MACE-MPA-0 (machine-learned potential) predicts that BiAlO3 [P4mm] (remark: doubtful: it includes the strain energy of another functional's geometry) has a formation energy of -2.24 eV per atom.